{"formula": "Cd2Zn4S3Se3", "sg": "P3m1", "case": "P substituting for S (site 1 of 3), 1 in 12", "xc": "PBEsol", "substitution energy [eV]": 1.84}
{"formula": "Ca4PbTe5 (calcium lead telluride)", "sg": "I4/mmm", "xc": "LDA", "calculated electronic band gap [eV]": 1.31}